DFT results

CaTaNO2 in Imma
functional: BLYP
m_e*: 0.31 mₑ

HgMoIr2 in P4/mmm
functional: DFT (PBEsol)
lowest ω_opt(Γ) (< 0 if imaginary): 69.45 cm⁻¹

VCrPt6 in P4/mmm, +0.75% biaxial strain in the (001) plane
functional: r2SCAN meta-GGA
out-of-plane strain ε_⊥ for the (001) orientation: -0.791 %

C2H5N3O3 in Cc, P = 4 GPa
functional: r2SCAN+D3(BJ)
calculated direct band gap: 3.441 eV